First-principles data

1. Sn2VS4Te2 [Cm]: rev-vdW-DF2 DOS within ~0.2 eV of EF 0.414 states/eV per atom
2. Fe₅Al₆ [Immm], +1% biaxial strain in the (010) plane, other dimensions held: DFT (PBEsol) ⟨dNN⟩ 2.450 Å, minimum distance from Al to its nearest neighbors 2.440 Å, maximum first-shell Al–neighbour separation r_max 3.159 Å
3. cupric molybdate [P4/nbm]: MS-PBEl magnetic moment 0.17 μ_B/atom
4. Ti₂ZrSe₂Te₄ [P3m1], +1.6% biaxial strain in the (0001) plane: r²SCAN+rVV10 a 3.783 Å, unit-cell edge length c 20.60 Å, mass density 5.564 g/cc, ⟨dNN⟩ 2.781 Å, minimum distance from Ti to its nearest neighbors 2.659 Å, maximum first-shell Ti–neighbour separation r_max 2.802 Å
5. TaWMoCo₅ [Amm2]: optB88-vdW magnetic moment 0.11 μ_B/atom
6. HfTi₂PdNi₃Sb₄ [Pm]: DFT (r2SCAN) avg. 1NN shell distance (Sb site) 2.757 Å
7. InB₂NSb₂ [P3m1]: DFT-LDA E_form 0.12 eV/atom
8. D03 Fe₃Ge, -1% biaxial strain in the (110) plane: MACE-MPA-0 (machine-learned potential) strain energy 2.668 meV atom⁻¹, average in-plane stress (tensile positive) -3.653 GPa
9. CoNiAs [Pnma]: PBEsol+DMFT calculated bandgap 0.00 eV
10. RhNi₃Cu₄ [I4/mmm]: DFT (PBEsol) magnetic moment 0.17 μ_B/atom
11. Mn₅Ir₄ [I4/mmm]: vdW-DF-cx (remark: not the ground state; doubtful) DOS within ~0.2 eV of EF 0.876 states/eV per atom, spin polarization around the Fermi energy 13.99 %, maximum local spin moment 2.390 μB
12. Hf₂TiVO₈ [Pmmn]: DFT (PBEsol) spin polarization around the Fermi energy 95.59 %, maximum local spin moment 0.913 μB, total-energy difference E − E(ordered Imm2) -1.213 meV atom⁻¹